Calculated properties

[HSE06+D3(BJ)] near-interface V_S–F defect in an a-SiO₂/ML MoS₂ stack, 1L-MoS₂ side of interface 1, defect-interface separation 1.5 Å (remark: one site in one model; includes a wider rearrangement of the stack; not checked against measurements): binding energy (positive if bound) relative to interstitial F 0.3 Å into the amorphous SiO2 (Fermi level at mid-gap of monolayer MoS2) = 1.51 eV
[HSE06 on r2SCAN geometries] amorphous In-Zn oxide (In:Zn = 1:5), O atom (bonded to 1 In and 3 Zn; 3.29 Å from the defect) at an O vacancy (charge 0; the missing O was bonded to 1 In and 3 Zn; nearest metals Zn at 1.7 Å, In at 1.8 Å, Zn at 2.1 Å, Zn at 2.2 Å and Zn at 3.2 Å) (remark: such values missed their lab check; a learned potential made the glass; includes a lasting rearrangement of the glass): ¹⁷O quadrupole coupling constant (C_Q) = -2.14 MHz
[PBEsol ΔSCF on r2SCAN+rVV10 geometries] Ru(0001) (clean surface), C atom (bonded to H, 2 C and Mo; C-C 1.47 to 1.48 Å, C-Mo 2.23 Å) of intact adsorbed Mo(C6H6)2, at a coverage of 0.99/nm² (remark: its lab check passed, but had no case like this; partly dissociated, with a bond stretched by over 18%; at best metastable, as a reacted form is lower): binding energy of the C 1s photoemission line (zero at the Fermi level, calibrated using one measured line) = 283.84 eV
[r2SCAN+rVV10] CaF₂ (bulk) (Fm-3m), etch reaction CaF2(s) + TMEDA(g) → CaF2(TMEDA)(g) (TMEDA = tetramethylethylenediamine): energy of the overall reaction per atom removed = 2.88 eV
[r2SCAN+rVV10] H-covered Si(111) with one adatom bound to each topmost Si, etch step (*Si)SiI3 + HI(g) → *SiH + SiI4(g) (HI breaking the last Si-Si back bond), cell area 1.15 nm²: equilibrium length of the product's new Si-H bond = 1.49 angstrom
[r2SCAN] amorphous Ga-Zn oxide (Ga:Zn = 5:1), O atom (bonded to 2 Ga and 1 Zn; 3.42 Å from the defect) at an O vacancy (charge 0; the missing O was bonded to 2 Ga and 1 Zn; nearest metals Ga at 1.3 Å, Zn at 1.8 Å, Ga at 2.4 Å, Ga at 2.9 Å and Zn at 3.5 Å) (remark: such values missed their lab check; a learned potential made the glass): ¹⁷O quadrupole coupling constant (C_Q) = 5.38 MHz, EFG asymmetry parameter η = 0.28
[harmonic transition-state theory on rev-vdW-DF2] reaction Mo(C6H6)2* + O* → Mo(C6H6)* + cyclo[CH(O)CHCHCHCHCH]* on Mo(321) (remark: this method missed its lab check on barriers; an adsorbate's ring lies on the surface, and has nearly left its metal; the barrier may be far too high, as the path may not begin at the reactant's lowest pose; only an estimate, as no saddle converged): log10 of the forward rate constant in s⁻¹ at 200 °C, per site at unit coverages = -13.1, log10 of the forward rate constant in s⁻¹ at 300 °C, per site at unit coverages = -8.5, log10 of the forward rate constant in s⁻¹ at 400 °C, per site at unit coverages = -5.2
[r2SCAN] non-crystalline Ga₂O₃, Ga atom (neighbours O at 1.86, 1.88, 1.99 and 2.02 Å; nearest metal Ga at 2.67 Å; 5.07 Å from the defect) with the most spin in its sphere at an O vacancy (charge +1; the missing O was bonded to 3 Ga; nearest metals Ga at 1.9 Å, Ga at 2.2 Å, Ga at 3.1 Å, Ga at 3.1 Å and Ga at 3.2 Å) (remark: not checked against measurements; a learned potential made the glass; this method's Ga and In couplings were 30 to 70% too small in two measured radicals; the isotropic part lacks core polarization; this form is never the stable one in HSE06): isotropic component of the ⁶⁹Ga hyperfine coupling tensor = 987 MHz, principal hyperfine parameter A_ii(⁶⁹Ga), smallest by absolute value = 940 MHz, ⁶⁹Ga hyperfine principal value (intermediate in magnitude) = 943 MHz, gallium-69 principal hyperfine parameter A of largest magnitude = 1079 MHz